Calculated properties

LDA gives ZnO2 [P42/mnm] (remark: doubtful: it includes the strain energy of another functional's geometry) an energy relative to the Pa-3 structure of 513.3 meV/atom.